Relaxed structures from a DFT study of these cases:
- a Zn vacancy with added H near the interface of amorphous Al2O3 on ZnO(11-20)
- a Zn vacancy near the interface of amorphous Al2O3 on ZnO(11-20)

They can include metastable forms and reference structures, such as a clean host or a free molecule. Learned potentials proposed many of the starting structures, and made any amorphous part.

A periodic cell (Al50O139Zn63, charge +3, net moment 1 μB), relaxed in HSE06:
252
Lattice="11.2082 0 0 0 10.4233 0 0 0 24.4161" pbc="T T T"
Zn 7.579 2.433 0.305
O 3.937 7.162 0.498
O 9.604 1.736 0.57
Zn 3.813 5.162 0.592
O 7.533 10.066 0.602
Zn 9.544 10.185 0.569
O 1.856 4.626 0.739
O 3.775 2.088 0.834
Zn 1.85 2.619 0.771
O 9.452 7.269 0.808
Zn 1.979 7.923 0.753
Zn 7.627 7.958 0.813
O 1.98 9.82 0.797
Zn 3.725 0.078 0.916
Zn 9.404 5.261 0.882
O 7.626 4.444 1
O 6.702 2.075 2.21
Zn 4.782 7.831 2.242
Zn 6.682 0.108 2.328
Zn 10.325 2.505 2.266
O 4.698 4.649 2.282
O 6.658 7.228 2.346
O 10.34 9.78 2.34
Zn 1.004 10.4 2.329
O 1.008 1.969 2.364
Zn 4.844 2.674 2.398
O 10.373 4.514 2.364
Zn 1.014 5.233 2.445
Zn 6.527 5.283 2.418
O 1.091 7.184 2.408
Zn 10.451 7.824 2.419
O 4.832 9.811 2.353
O 9.432 1.965 3.928
Zn 7.572 2.606 3.895
O 7.552 4.595 3.935
Zn 3.81 5.238 3.946
O 3.879 7.217 3.897
O 7.551 9.805 3.95
O 3.868 1.973 3.959
Zn 1.983 2.573 3.965
O 1.974 4.554 3.991
Zn 9.434 5.178 3.992
O 9.446 7.158 3.982
Zn 2.004 7.841 4.005
Zn 7.589 7.826 3.986
O 1.979 9.812 3.972
Zn 3.856 10.409 3.974
Zn 9.425 10.41 3.96
O 6.659 1.969 5.545
O 4.775 4.577 5.532
Zn 4.795 7.806 5.544
Zn 0.98 10.412 5.539
O 1.033 1.964 5.583
Zn 4.789 2.597 5.581
Zn 10.365 2.569 5.556
O 10.376 4.55 5.59
Zn 1.031 5.185 5.599
Zn 6.643 5.194 5.585
O 1.046 7.164 5.599
O 6.661 7.179 5.606
Zn 10.385 7.787 5.594
O 4.785 9.787 5.616
O 10.325 9.77 5.609
Zn 6.656 10.414 5.599
Zn 3.755 0 7.137
O 1.927 9.764 7.133
O 9.455 1.917 7.196
O 3.856 1.952 7.216
Zn 1.98 2.592 7.178
Zn 7.59 2.556 7.174
O 7.606 4.537 7.165
O 1.976 4.561 7.213
Zn 3.838 5.19 7.152
Zn 9.466 5.17 7.218
O 3.852 7.181 7.168
O 9.463 7.16 7.228
Zn 1.978 7.791 7.206
Zn 7.597 7.786 7.222
O 7.528 9.769 7.28
Zn 9.435 10.366 7.266
O 4.844 4.627 8.722
O 1.08 1.93 8.83
O 6.648 1.889 8.81
Zn 10.399 2.536 8.793
Zn 4.823 2.618 8.792
O 10.39 4.512 8.835
Zn 1.041 5.17 8.833
Zn 6.701 5.185 8.775
Zn 4.787 7.579 8.819
Zn 10.418 7.767 8.822
Zn 1.062 10.402 8.754
O 1.08 7.168 8.866
O 6.697 7.185 8.893
O 4.555 9.66 8.896
O 10.412 9.754 8.927
Zn 6.628 10.364 8.914
O 2.477 9.577 10.006
O 3.785 10.073 10.068
O 9.468 1.831 10.411
Zn 7.615 2.524 10.385
Zn 2.078 2.589 10.356
O 7.628 4.501 10.355
O 3.962 6.934 10.447
O 9.506 7.111 10.443
Zn 2.155 7.606 10.422
O 3.983 2.668 10.527
O 1.905 4.617 10.481
Zn 3.888 4.82 10.464
Zn 9.505 5.105 10.489
Zn 7.645 7.756 10.505
O 7.465 9.733 10.564
Zn 9.441 10.275 10.584
Zn 10.515 2.429 11.917
O 1.198 1.794 11.988
O 6.761 1.877 12.119
O 10.518 4.378 12.082
Zn 6.848 5.049 12.069
Zn 4.909 7.088 12.064
Zn 10.463 7.631 12.064
Zn 4.885 2.606 12.225
Zn 1.129 5.193 12.21
O 1.243 7.266 12.208
O 10.472 9.614 12.22
O 4.925 4.741 12.293
O 6.797 7.086 12.282
Zn 6.724 10.307 12.329
Zn 1.046 10.338 12.529
O 2.733 9.512 13.125
O 8.072 4.143 13.177
O 2.469 4.246 13.327
O 9.286 6.536 13.252
O 8.053 9.285 13.296
O 9.352 1.533 13.428
O 3.608 1.711 13.426
Al 2.078 2.541 13.381
Al 7.81 2.472 13.473
O 3.741 6.853 13.548
Al 2.323 7.856 13.529
Al 7.908 7.564 13.626
Al 9.718 4.841 13.674
Al 3.931 5.09 13.848
Al 9.607 9.952 13.948
Al 3.772 0.127 14.142
O 5.513 10.16 14.127
O 0.677 2.856 14.363
O 0.277 5.542 14.354
O 0.036 0.271 14.539
O 6.83 1.993 14.835
Al 10.459 1.979 14.83
O 4.904 4.115 14.937
O 10.002 8.378 14.863
O 9.596 3.683 15.072
Al 11.198 7.077 15.141
O 1.414 8.164 15.052
Al 6.82 0.245 15.293
Al 1.328 4.297 15.361
O 7.572 7.353 15.363
O 8.602 10.421 15.521
O 2.685 0.254 15.632
O 2.85 5.498 15.632
Al 1.063 9.851 15.724
Al 6.18 3.211 15.972
O 2.466 2.992 16.081
O 6.881 4.866 16.262
O 5.016 7.708 16.318
Al 9.037 7.812 16.3
Al 3.804 4.087 16.382
Al 6.371 6.547 16.448
O 10.219 1.808 16.583
O 10.357 6.672 16.628
Al 9.996 3.561 16.798
O 0.355 4.394 16.871
O 6.31 0.033 16.956
Al 3.209 1.534 16.963
O 4.721 2.616 16.991
Al 3.503 6.723 16.971
Al 9.495 0.209 17.096
O 11.181 9.774 17.189
O 7.312 2.74 17.344
O 4.558 5.353 17.509
Al 5.049 9.106 17.645
O 1.787 6.785 17.678
O 8.799 8.823 17.699
O 3.948 0.045 17.877
Al 7.447 4.564 17.918
Al 0.221 5.906 17.973
O 7.258 6.616 18.005
O 9.208 4.43 18.137
Al 7.006 1.233 18.175
O 3.909 7.876 18.402
O 2.149 1.546 18.476
O 8.672 0.756 18.595
O 2.811 4.112 18.891
Al 7.644 8.118 18.879
Al 11.134 9.048 18.853
Al 1.342 3.03 19.119
Al 4.524 4.49 19.078
O 10.741 7.318 19.099
Al 2.38 7.625 19.124
O 6.196 9.142 19.113
Al 2.853 0.106 19.237
O 6.281 4.174 19.226
O 10.869 2.389 19.332
O 1.659 9.215 19.297
O 0.417 4.747 19.392
Al 9.996 3.953 19.72
O 6.303 1.468 19.883
Al 9.685 1.276 20.071
O 10.406 9.973 20.177
O 8.669 2.796 20.328
Al 5.747 10.261 20.444
Al 6.983 3.117 20.486
O 2.191 6.625 20.469
O 8.194 7.739 20.502
Al 9.84 6.965 20.6
Al 2.332 4.794 20.677
O 3.946 10.295 20.669
O 4.198 4.715 20.806
O 1.751 3.041 20.89
O 9.499 5.243 20.862
O 6.891 4.365 21.778
O 11.034 7.615 21.754
O 6.646 9.634 21.827
O 1.38 0.163 22.019
O 10.113 1.198 21.971
Al 10.87 9.958 21.951
Al 5.303 5.068 22.104
O 5.467 6.827 22.141
Al 1.615 7.097 22.12
Al 7.104 7.767 22.107
Al 1.643 1.961 22.215
Al 3.14 10.108 22.339
Al 8.645 4.932 22.405
O 1.859 5.282 22.366
O 2.939 8.27 22.512
O 3.3 1.572 22.723
O 8.436 6.729 22.795
O 8.75 3.372 23.213
Al 10.097 2.299 23.364
Al 4.573 7.912 23.388
O 10.144 9.216 23.411
O 0.655 2.737 23.505
O 4.688 4.162 23.522
Al 10.228 7.357 23.516
O 6.123 1.541 23.625
O 10.325 5.324 23.563
O 4.511 9.795 23.574
Al 6.345 10.132 23.592
Al 4.562 2.384 23.668
Al 0.866 5.119 23.76
O 6.392 8.239 23.796
O 0.875 7.001 23.892

A periodic cell (Al50HO139Zn63, charge -1), relaxed in r2SCAN:
253
Lattice="11.2082 0 0 0 10.4233 0 0 0 24.4161" pbc="T T T"
Zn 7.52 2.72 0.269
O 3.937 7.182 0.527
O 9.659 1.749 0.596
Zn 3.821 5.183 0.632
O 7.55 10.076 0.592
Zn 9.543 10.217 0.598
O 7.532 4.643 0.69
Zn 1.859 2.642 0.799
O 1.86 4.644 0.762
O 9.461 7.304 0.844
Zn 1.987 7.941 0.781
Zn 7.625 7.962 0.828
O 1.987 9.844 0.791
O 3.778 2.102 0.857
Zn 9.29 5.273 0.946
Zn 3.733 0.095 0.964
O 6.725 2.108 2.177
Zn 6.725 0.151 2.313
Zn 10.341 2.541 2.258
O 4.728 4.67 2.289
Zn 6.634 5.231 2.259
Zn 4.823 7.831 2.277
O 10.377 9.79 2.34
O 1.032 1.984 2.387
Zn 4.884 2.706 2.408
O 10.402 4.54 2.363
O 1.123 7.203 2.431
O 6.679 7.228 2.359
Zn 10.476 7.835 2.44
O 4.873 9.819 2.352
Zn 1.028 10.419 2.355
Zn 1.028 5.251 2.481
O 3.909 1.978 3.94
O 9.471 1.976 3.919
Zn 7.613 2.638 3.856
O 7.584 4.611 3.908
O 3.913 7.222 3.915
O 7.609 9.807 3.896
Zn 2.035 2.584 3.979
O 2.026 4.564 3.994
Zn 3.874 5.247 3.968
Zn 9.456 5.183 4.002
O 9.485 7.163 3.995
Zn 7.619 7.824 3.981
Zn 2.05 7.852 4.035
O 2.03 9.819 3.965
Zn 3.907 10.417 3.999
Zn 9.476 10.422 3.971
O 6.716 1.959 5.49
Zn 10.44 2.569 5.536
O 4.825 4.559 5.538
O 1.097 1.949 5.575
Zn 4.847 2.578 5.577
O 10.439 4.547 5.573
Zn 1.095 5.179 5.628
Zn 6.688 5.196 5.554
O 1.103 7.156 5.609
O 6.703 7.173 5.592
Zn 4.839 7.814 5.58
Zn 10.441 7.785 5.606
O 4.836 9.782 5.586
O 10.439 9.763 5.556
Zn 1.1 10.396 5.604
Zn 6.701 10.4 5.562
O 9.53 1.913 7.149
Zn 7.665 2.543 7.12
O 7.659 4.521 7.122
O 7.666 9.74 7.137
O 3.927 1.909 7.162
Zn 2.067 2.533 7.193
O 2.048 4.511 7.201
Zn 9.521 5.145 7.223
Zn 3.909 5.165 7.188
O 3.917 7.134 7.174
O 9.517 7.122 7.207
Zn 2.056 7.767 7.238
Zn 7.649 7.771 7.221
O 2.052 9.737 7.174
Zn 9.523 10.358 7.215
Zn 3.936 10.343 7.306
O 6.778 1.88 8.742
O 4.884 4.521 8.746
Zn 6.73 5.136 8.745
O 1.133 1.891 8.799
Zn 4.906 2.5 8.767
Zn 10.475 2.486 8.773
O 10.455 4.465 8.814
Zn 1.12 5.095 8.845
O 1.135 7.064 8.829
Zn 10.502 7.74 8.803
Zn 4.855 7.766 8.82
O 4.911 9.682 8.811
O 10.454 9.707 8.809
Zn 1.158 10.324 8.838
Zn 6.713 10.314 8.797
O 6.75 7.104 8.851
Zn 7.714 2.481 10.337
O 7.691 4.462 10.313
O 9.567 1.794 10.391
O 4.027 2.246 10.418
Zn 2.153 2.469 10.368
Zn 3.927 4.962 10.407
O 3.96 6.986 10.402
O 9.586 7.046 10.409
Zn 2.135 7.717 10.417
Zn 7.723 7.701 10.435
O 1.92 9.592 10.394
O 7.72 9.663 10.365
O 2.01 4.505 10.471
Zn 9.567 5.054 10.475
Zn 9.606 10.217 10.52
H 4.545 9.898 10.901
O 4.919 9.695 11.788
Zn 10.588 2.35 11.94
O 1.252 1.769 12.022
O 6.825 1.814 12.038
Zn 6.841 5.073 11.983
Zn 4.879 7.605 11.99
Zn 4.932 2.518 12.056
O 10.544 4.32 12.073
O 4.95 4.558 12.126
Zn 10.505 7.602 12.055
Zn 1.218 10.188 12.053
Zn 6.856 10.221 12.059
Zn 1.175 5.099 12.183
O 6.756 7.066 12.218
O 10.521 9.584 12.208
O 1.239 7.127 12.262
O 8.035 4.123 13.134
O 9.251 6.493 13.186
O 8.097 9.247 13.182
O 2.674 9.412 13.214
O 3.702 1.613 13.334
O 2.501 4.163 13.346
O 9.341 1.522 13.413
Al 7.792 2.438 13.42
O 3.789 6.791 13.429
Al 4.137 10.342 13.408
Al 2.131 2.414 13.471
Al 9.694 4.81 13.638
Al 4.023 5.025 13.615
Al 7.883 7.546 13.556
Al 2.313 7.756 13.582
Al 9.63 9.927 13.88
O 5.6 10.011 14.255
O 0.67 2.82 14.377
O 0.226 5.498 14.369
O 11.128 0.246 14.62
Al 10.449 1.935 14.838
O 6.816 1.993 14.811
O 9.975 8.326 14.807
O 4.902 4.176 14.876
O 9.562 3.673 15.06
Al 11.169 7.043 15.141
O 1.389 8.1 15.104
Al 6.8 0.244 15.316
O 7.54 7.335 15.316
Al 1.297 4.296 15.358
O 8.561 10.352 15.507
O 2.762 5.55 15.678
Al 1.015 9.843 15.729
O 2.462 0.315 15.851
Al 6.16 3.211 15.938
O 2.458 3.038 16.057
O 6.854 4.865 16.249
Al 8.999 7.842 16.244
Al 3.79 4.146 16.304
O 4.985 7.719 16.322
Al 6.33 6.551 16.412
O 10.14 1.81 16.603
O 10.301 6.675 16.636
Al 9.938 3.564 16.787
Al 3.148 1.534 16.93
O 0.311 4.381 16.893
O 6.312 0.06 16.999
O 4.695 2.67 16.956
Al 3.431 6.746 16.959
Al 9.445 0.189 17.082
O 11.078 9.724 17.216
O 7.292 2.753 17.343
O 4.515 5.376 17.503
Al 5.013 9.145 17.62
O 1.719 6.797 17.733
O 8.693 8.79 17.677
Al 7.401 4.584 17.918
O 3.987 0.115 17.955
Al 0.156 5.91 17.983
O 7.175 6.578 18.013
Al 6.986 1.256 18.191
O 9.168 4.44 18.155
O 3.85 7.918 18.383
O 2.138 1.597 18.523
O 8.644 0.739 18.609
O 2.758 4.166 18.934
Al 7.578 8.085 18.867
Al 11.093 9.039 18.868
Al 1.303 3.062 19.136
Al 4.486 4.5 19.064
O 10.671 7.316 19.134
Al 2.345 7.65 19.143
O 6.141 9.114 19.13
Al 2.826 0.138 19.246
O 6.244 4.173 19.238
O 1.62 9.242 19.326
O 10.84 2.396 19.368
O 0.361 4.765 19.421
Al 9.946 3.96 19.749
O 6.268 1.479 19.901
Al 9.656 1.27 20.078
O 10.367 9.96 20.199
O 8.624 2.782 20.32
Al 5.71 10.263 20.436
Al 6.949 3.133 20.517
O 2.185 6.658 20.505
O 8.14 7.737 20.498
Al 9.786 6.964 20.65
Al 2.317 4.818 20.699
O 3.913 10.296 20.702
O 4.186 4.738 20.815
O 1.722 3.067 20.918
O 9.451 5.238 20.917
O 6.865 4.382 21.812
O 11.022 7.636 21.776
O 6.631 9.664 21.832
O 1.37 0.17 22.043
O 10.126 1.19 21.978
Al 10.863 9.947 21.962
Al 5.281 5.09 22.127
Al 7.094 7.799 22.116
Al 1.629 1.976 22.231
O 5.449 6.852 22.155
Al 1.597 7.113 22.155
O 1.824 5.296 22.391
Al 3.129 10.123 22.372
Al 8.629 4.949 22.517
O 2.925 8.284 22.559
O 3.286 1.59 22.74
O 8.466 6.801 22.789
O 8.773 3.311 23.124
Al 10.106 2.276 23.383
Al 4.574 7.936 23.422
O 10.146 9.235 23.44
O 0.661 2.764 23.527
O 4.619 4.184 23.523
O 6.117 1.589 23.622
O 10.291 5.336 23.604
Al 10.211 7.375 23.559
O 4.511 9.823 23.597
Al 6.352 10.179 23.605
Al 4.547 2.408 23.683
Al 0.833 5.116 23.795
O 6.388 8.263 23.808
O 0.861 7.014 23.929

A periodic cell (Al50HO139Zn63, net moment 1 μB), relaxed in r2SCAN:
253
Lattice="11.2082 0 0 0 10.4233 0 0 0 24.4161" pbc="T T T"
Zn 7.511 2.721 0.258
O 3.935 7.181 0.521
O 9.686 1.746 0.596
Zn 3.822 5.18 0.615
O 7.558 10.07 0.59
Zn 9.553 10.215 0.595
O 7.537 4.632 0.707
O 3.779 2.099 0.849
Zn 1.861 2.637 0.799
O 1.863 4.637 0.758
O 9.465 7.295 0.845
Zn 1.981 7.929 0.771
Zn 7.63 7.949 0.814
O 1.992 9.83 0.818
Zn 3.738 0.091 0.937
Zn 9.298 5.262 0.939
O 6.725 2.104 2.188
Zn 6.732 0.148 2.301
Zn 10.344 2.539 2.262
O 4.725 4.672 2.284
Zn 6.631 5.232 2.26
Zn 4.821 7.83 2.258
O 4.876 9.82 2.342
O 1.038 1.985 2.397
Zn 4.883 2.706 2.395
O 10.404 4.538 2.37
O 1.123 7.2 2.438
O 6.679 7.229 2.358
Zn 10.476 7.832 2.434
O 10.379 9.788 2.352
Zn 1.028 10.421 2.362
Zn 1.031 5.247 2.47
O 3.908 1.986 3.942
O 9.476 1.98 3.935
Zn 7.616 2.643 3.854
O 7.584 4.616 3.914
O 3.913 7.231 3.914
O 7.614 9.811 3.901
Zn 3.907 0.004 3.965
Zn 9.482 0.003 3.974
Zn 2.031 2.591 3.989
O 2.024 4.572 4.002
Zn 9.459 5.186 3.998
Zn 3.871 5.252 3.953
O 9.487 7.169 4.003
Zn 7.622 7.824 3.971
Zn 2.046 7.855 4.031
O 2.032 9.825 3.986
O 6.719 1.968 5.502
O 4.823 4.582 5.538
O 1.1 1.965 5.606
Zn 4.854 2.602 5.561
Zn 10.436 2.579 5.551
O 10.436 4.558 5.583
Zn 1.089 5.191 5.625
Zn 6.693 5.208 5.55
O 1.105 7.172 5.625
O 6.705 7.187 5.595
Zn 4.84 7.813 5.566
Zn 10.44 7.795 5.605
O 4.849 9.789 5.562
O 10.436 9.776 5.581
Zn 1.094 10.414 5.604
Zn 6.721 10.411 5.552
O 3.92 1.937 7.149
Zn 7.667 2.553 7.13
O 7.657 4.532 7.125
O 7.673 9.753 7.146
O 9.536 1.922 7.181
Zn 2.06 2.572 7.224
O 2.041 4.548 7.218
Zn 3.909 5.177 7.182
Zn 9.518 5.158 7.224
O 9.517 7.14 7.216
O 3.918 7.153 7.179
Zn 2.054 7.778 7.243
Zn 7.647 7.778 7.223
O 2.056 9.756 7.194
Zn 3.928 10.39 7.207
Zn 9.535 10.369 7.243
O 6.768 1.885 8.749
O 4.872 4.526 8.749
Zn 6.724 5.14 8.745
O 4.923 9.668 8.672
Zn 4.893 2.512 8.773
Zn 10.476 2.518 8.804
O 10.462 4.494 8.818
O 6.733 7.114 8.845
Zn 10.476 7.74 8.82
Zn 4.848 7.76 8.83
O 10.502 9.718 8.847
Zn 6.718 10.329 8.794
Zn 1.133 10.393 8.794
O 1.146 1.927 8.853
Zn 1.117 5.126 8.86
O 1.14 7.121 8.868
Zn 7.728 2.482 10.347
O 7.688 4.46 10.297
O 7.746 9.646 10.313
O 9.595 1.812 10.426
O 3.975 2.125 10.371
Zn 3.935 5.004 10.408
O 3.97 7.021 10.406
O 9.571 7.043 10.413
O 2.044 9.652 10.414
Zn 2.128 2.518 10.479
O 2.017 4.541 10.487
Zn 9.556 5.049 10.487
Zn 2.117 7.62 10.482
Zn 7.699 7.679 10.458
H 2.964 9.972 10.472
Zn 9.598 10.244 10.543
O 6.814 1.792 12.005
Zn 4.892 2.414 12.009
Zn 10.636 2.353 11.999
Zn 6.82 5.049 11.976
Zn 4.878 7.721 12.021
O 4.984 9.648 11.954
Zn 6.815 10.185 11.973
O 1.303 1.763 12.135
O 10.528 4.326 12.075
O 4.936 4.485 12.068
Zn 10.466 7.577 12.077
Zn 1.161 5.065 12.227
O 6.745 7.028 12.204
O 1.224 7.135 12.237
O 10.523 9.564 12.198
Zn 1.169 10.236 12.251
O 8.019 4.096 13.116
O 9.222 6.487 13.198
O 8.055 9.245 13.171
O 2.657 9.387 13.198
O 9.313 1.509 13.408
O 3.74 1.578 13.368
Al 7.757 2.411 13.398
O 2.49 4.155 13.371
O 3.766 6.754 13.387
Al 4.166 10.29 13.434
Al 4.039 4.995 13.548
Al 9.658 4.798 13.643
Al 7.842 7.537 13.559
Al 2.306 7.731 13.585
Al 2.2 2.389 13.738
Al 9.576 9.923 13.898
O 0.212 5.523 14.348
O 0.584 2.856 14.354
O 5.476 9.958 14.511
O 11.103 0.237 14.591
Al 10.402 1.933 14.837
O 6.786 1.98 14.798
O 4.922 4.216 14.848
O 9.932 8.322 14.831
O 9.525 3.69 15.081
Al 11.139 7.051 15.146
O 1.361 8.098 15.088
Al 1.278 4.327 15.31
O 7.503 7.312 15.314
Al 6.782 0.253 15.37
O 8.546 10.371 15.505
O 2.72 5.538 15.721
Al 0.98 9.835 15.716
O 2.407 0.351 15.751
O 2.52 2.976 15.774
Al 6.162 3.211 15.929
Al 3.784 4.149 16.246
O 6.87 4.848 16.244
O 4.961 7.702 16.326
Al 8.958 7.784 16.264
Al 6.29 6.515 16.416
O 10.135 1.798 16.602
O 10.289 6.639 16.636
Al 9.961 3.555 16.79
Al 3.163 1.503 16.856
O 4.66 2.681 16.925
O 0.355 4.348 16.889
Al 3.425 6.737 16.979
O 6.334 0.067 17.06
Al 9.435 0.17 17.084
O 11.077 9.72 17.21
O 7.28 2.741 17.341
O 4.545 5.369 17.464
Al 5.017 9.124 17.612
O 1.713 6.82 17.738
O 8.688 8.786 17.668
O 3.942 0.074 17.865
Al 7.418 4.569 17.909
Al 0.169 5.907 17.984
O 7.191 6.575 17.994
Al 7.013 1.26 18.221
O 9.186 4.427 18.153
O 2.147 1.615 18.438
O 3.866 7.896 18.406
O 8.665 0.732 18.621
O 2.766 4.171 18.878
Al 7.574 8.08 18.867
Al 11.096 9.037 18.867
Al 4.496 4.495 19.032
Al 1.313 3.062 19.104
O 10.672 7.314 19.128
O 6.131 9.098 19.139
Al 2.825 0.154 19.197
O 6.255 4.17 19.229
Al 2.35 7.665 19.151
O 1.624 9.259 19.313
O 10.855 2.392 19.368
O 0.376 4.761 19.418
Al 9.957 3.954 19.751
O 6.276 1.478 19.912
Al 9.672 1.266 20.084
O 10.377 9.954 20.204
O 8.633 2.779 20.319
Al 5.715 10.257 20.436
Al 6.957 3.135 20.517
O 2.177 6.658 20.498
O 8.14 7.729 20.496
Al 9.789 6.962 20.645
Al 2.315 4.819 20.671
O 3.91 10.313 20.662
O 4.184 4.739 20.783
O 1.756 3.051 20.879
O 9.459 5.234 20.914
O 6.864 4.384 21.808
O 11.021 7.627 21.777
O 6.633 9.659 21.832
O 1.374 0.176 22.042
O 10.133 1.189 21.981
Al 10.87 9.945 21.966
Al 5.274 5.09 22.105
O 5.446 6.851 22.147
Al 7.093 7.792 22.112
Al 1.639 1.984 22.213
Al 1.596 7.102 22.152
Al 3.132 10.124 22.341
O 1.825 5.28 22.372
Al 8.63 4.947 22.51
O 2.922 8.285 22.545
O 3.293 1.59 22.728
O 8.463 6.795 22.793
O 8.767 3.307 23.128
Al 10.111 2.28 23.38
Al 4.57 7.934 23.41
O 10.161 9.228 23.447
O 0.668 2.791 23.506
O 4.618 4.184 23.507
O 6.118 1.585 23.63
O 10.291 5.326 23.601
Al 10.218 7.365 23.555
O 4.509 9.823 23.579
Al 6.355 10.174 23.602
Al 4.548 2.408 23.673
Al 0.835 5.08 23.776
O 6.383 8.261 23.808
O 0.868 6.993 23.924
